{"formula": "SrNiSn", "sg": "P4/nmm", "xc": "r²SCAN", "states at Fermi level with spin-orbit coupling [per eV per atom]": 0.84}
{"formula": "Ba4SrSb3O12", "sg": "Im-3m", "xc": "r²SCAN", "states at Fermi level with spin-orbit coupling [per eV per atom]": 0.11}
{"formula": "Au4Zn2AlSn", "sg": "R-3m", "xc": "r²SCAN", "states at Fermi level with spin-orbit coupling [per eV per atom]": 0.32}
{"formula": "Sr6PtAg5", "sg": "Cmmm", "xc": "r²SCAN", "states at Fermi level with spin-orbit coupling [per eV per atom]": 0.70}
{"formula": "NiRuIr4", "sg": "Pmmm", "xc": "r²SCAN", "states at Fermi level with spin-orbit coupling [per eV per atom]": 0.98, "cohesive energy with spin-orbit coupling [eV/atom]": 6.04}
{"formula": "Ba2Pd3InSn4", "sg": "P-4m2", "xc": "r²SCAN", "states at Fermi level with spin-orbit coupling [per eV per atom]": 0.43}
{"formula": "La6Zn5Sb", "sg": "Cmmm", "xc": "r²SCAN", "states at Fermi level with spin-orbit coupling [per eV per atom]": 0.84}
{"formula": "Ti5TaCo4", "sg": "P4/mmm", "xc": "r²SCAN", "states at Fermi level with spin-orbit coupling [per eV per atom]": 0.69, "cohesive energy with spin-orbit coupling [eV/atom]": 5.24}
{"formula": "Rh3Ir4Pt2", "sg": "C2/m", "xc": "r²SCAN", "states at Fermi level with spin-orbit coupling [per eV per atom]": 1.14, "cohesive energy with spin-orbit coupling [eV/atom]": 5.75}
{"formula": "FeCoPt", "sg": "P6_3/mmc", "xc": "r²SCAN", "states at Fermi level with spin-orbit coupling [per eV per atom]": 0.25, "cohesive energy with spin-orbit coupling [eV/atom]": 4.97}
{"formula": "Sr3Ag4Au4", "sg": "Immm", "xc": "r²SCAN", "states at Fermi level with spin-orbit coupling [per eV per atom]": 0.32}
{"formula": "Y3RuSn3", "sg": "C2/m", "xc": "r²SCAN", "states at Fermi level with spin-orbit coupling [per eV per atom]": 0.64}
{"formula": "Ba2EuNpO6", "sg": "P2_1/c", "xc": "r²SCAN", "states at Fermi level with spin-orbit coupling [per eV per atom]": 0.97}
{"formula": "MgPd4PtAs", "sg": "P4/mmm", "xc": "r²SCAN", "states at Fermi level with spin-orbit coupling [per eV per atom]": 0.29}
{"formula": "Mn2Sn", "sg": "Pnma", "xc": "r²SCAN", "states at Fermi level with spin-orbit coupling [per eV per atom]": 0.68}
{"formula": "LiSr4Tl3", "sg": "R-3m", "xc": "r²SCAN", "states at Fermi level with spin-orbit coupling [per eV per atom]": 0.60}
{"formula": "Zr11Ni4Au9", "sg": "Cmmm", "xc": "r²SCAN", "states at Fermi level with spin-orbit coupling [per eV per atom]": 0.48}
{"formula": "Zr2Ir", "sg": "Pnma", "xc": "r²SCAN", "states at Fermi level with spin-orbit coupling [per eV per atom]": 0.72, "cohesive energy with spin-orbit coupling [eV/atom]": 6.62}
{"formula": "Sr2Ag4AuGa3", "sg": "P-4m2", "xc": "r²SCAN", "states at Fermi level with spin-orbit coupling [per eV per atom]": 0.44}
{"formula": "Pt2CuSi4", "sg": "R-3m", "xc": "r²SCAN", "states at Fermi level with spin-orbit coupling [per eV per atom]": 0.30, "cohesive energy with spin-orbit coupling [eV/atom]": 5.01}
{"formula": "IrGa2", "sg": "Cmcm", "xc": "r²SCAN", "states at Fermi level with spin-orbit coupling [per eV per atom]": 0.18}
{"formula": "W2RhIr9", "sg": "P4/mmm", "xc": "r²SCAN", "states at Fermi level with spin-orbit coupling [per eV per atom]": 0.75, "cohesive energy with spin-orbit coupling [eV/atom]": 6.72}
{"formula": "Y2PtGe2", "sg": "C2/m", "xc": "r²SCAN", "states at Fermi level with spin-orbit coupling [per eV per atom]": 0.53}
{"formula": "Sc5IrPt2In2", "sg": "P4/mbm", "xc": "r²SCAN", "states at Fermi level with spin-orbit coupling [per eV per atom]": 0.62}
{"formula": "InIr4Te8", "sg": "F-43m", "xc": "r2SCAN+rVV10", "states at Fermi level with spin-orbit coupling [per eV per atom]": 0.44}
{"formula": "Zr4Ta2Ga3C3", "sg": "C2/c", "xc": "r²SCAN", "states at Fermi level with spin-orbit coupling [per eV per atom]": 0.30}
{"formula": "Mg2AuGa", "sg": "P4/mmm", "xc": "r²SCAN", "states at Fermi level with spin-orbit coupling [per eV per atom]": 0.29}
{"formula": "La2Pt6GaSi", "sg": "Pmmn", "xc": "r²SCAN", "states at Fermi level with spin-orbit coupling [per eV per atom]": 0.44}
{"formula": "Ru4AuGa5", "sg": "P4/mmm", "xc": "r²SCAN", "states at Fermi level with spin-orbit coupling [per eV per atom]": 0.61}
{"formula": "Sc2IrCu", "sg": "P4/mmm", "xc": "r²SCAN", "states at Fermi level with spin-orbit coupling [per eV per atom]": 0.48, "cohesive energy with spin-orbit coupling [eV/atom]": 5.27}
{"formula": "Ti3MnIr4", "sg": "P4/mmm", "xc": "r²SCAN", "states at Fermi level with spin-orbit coupling [per eV per atom]": 0.71, "cohesive energy with spin-orbit coupling [eV/atom]": 6.15}
{"formula": "LaAg2Bi2", "sg": "Cmcm", "xc": "r2SCAN+rVV10", "states at Fermi level with spin-orbit coupling [per eV per atom]": 0.27}